{"formula": "akimotoite (MgSiO3)", "case": "under uniaxial strain of +3% in the [0001] direction", "xc": "DFT-r2SCAN", "total energy per atom referenced to zero strain [meV/atom]": 8.165, "uniaxial tensile stress (negative in compression) [GPa]": 10.27}
{"formula": "tetragonal ordered Sc0.5Al0.5N", "sg": "P-4m2", "case": "-1% equibiaxial strain in (110)", "xc": "DFT-PBEsol", "total energy per atom referenced to zero strain [meV/atom]": 1.293, "mean in-plane normal stress in the tension-positive convention [GPa]": -1.646}
{"formula": "monoclinic ZrTe2S6", "sg": "C2/m", "case": "-3% biaxial strain parallel to (001), zero out-of-plane strain", "xc": "PET-OMat-S+D3(BJ) (machine-learned potential)", "total energy per atom referenced to zero strain [meV/atom]": 11.22, "mean in-plane normal stress in the tension-positive convention [GPa]": -2.781}
{"formula": "orthorhombic Ga3Al2AsSb4", "sg": "Imm2", "case": "uniaxial [010] strain of +1.5%, laterally clamped", "xc": "DFT-r2SCAN", "total energy per atom referenced to zero strain [meV/atom]": 2.091, "uniaxial tensile stress (negative in compression) [GPa]": 1.584}
{"formula": "orthorhombic ordered Ge0.5Si0.5O2", "sg": "Cmmm", "case": "-1% equibiaxial strain in (001)", "xc": "DFT-r2SCAN", "total energy per atom referenced to zero strain [meV/atom]": 3.018, "mean in-plane normal stress in the tension-positive convention [GPa]": -5.161}
{"formula": "trigonal MgCdSTe", "sg": "P3m1", "case": "under uniaxial strain of +1% in the [0001] direction", "xc": "optPBE-vdW", "total energy per atom referenced to zero strain [meV/atom]": 0.464, "uniaxial tensile stress (negative in compression) [GPa]": 0.541}
{"formula": "tetragonal perovskite PbTiO3", "case": "+1% equibiaxial strain in (100)", "xc": "DFT-PBEsol", "total energy per atom referenced to zero strain [meV/atom]": 1.128, "mean in-plane normal stress in the tension-positive convention [GPa]": 1.385}
{"formula": "Cd3HgTl4Cl4", "sg": "I-42m", "case": "+1.2% biaxial strain in the (001) plane", "xc": "DFT-r2SCAN", "total energy per atom referenced to zero strain [meV/atom]": 1.163, "mean in-plane normal stress in the tension-positive convention [GPa]": 0.517}
{"formula": "monoclinic Pb4Se2STe", "sg": "Cm", "case": "under uniaxial strain of -1% in the [001] direction", "xc": "GFN1-xTB (tight binding)", "total energy per atom referenced to zero strain [meV/atom]": 0.374, "uniaxial tensile stress (negative in compression) [GPa]": -0.491}
{"formula": "rhombohedral Hg4CdSeTe4", "sg": "R3m", "case": "[11-20]–[0001] shear strain: +3.6%", "xc": "DFT-PBEsol", "total energy per atom referenced to zero strain [meV/atom]": 1.571, "stress in shear [GPa]": 0.423}
{"formula": "NaYRuH6", "sg": "F-43m", "case": "-1.6% biaxial strain in the (111) plane", "xc": "vdW-DF3-opt2", "total energy per atom referenced to zero strain [meV/atom]": 2.451, "mean in-plane normal stress in the tension-positive convention [GPa]": -2.542}
{"formula": "orthorhombic TiS3", "sg": "Cmcm", "case": "+1.5% biaxial strain parallel to (010), zero out-of-plane strain", "xc": "GFN1-xTB (tight binding)", "remark": "doubtful: it relaxed to a cell whose proportions differ from the given one's by over 8%", "total energy per atom referenced to zero strain [meV/atom]": 3.949, "mean in-plane normal stress in the tension-positive convention [GPa]": 2.508}